We ran DFT (r2SCAN) on Sr₂GaSiAs in P2₁/m, monoclinic and found that its mean radius of the first coordination shell around the arsenic site is 2.380 Å.